First-principles data

| formula | method | minimum Hf-Hf bond length between adsorbate and surface [angstrom] | smallest bond length between Cl of the adsorbate and Hf of the surface [angstrom] | smallest bond length between N of the adsorbate and Hf of the surface [angstrom] | longest Hf-C bond length in the adsorbate [angstrom] | intramolecular C–C bond length of the adsorbed species [angstrom] | longest Hf-Cl bond length in the adsorbate [angstrom] |
|---|---|---|---|---|---|---|---|
| HfCp(NH)Cl3 adsorbed on Hf/N-terminated HfN(100) | rev-vdW-DF2 | 3.49 | 2.59 | 2.12 | 2.53 | 1.42 | 2.68 |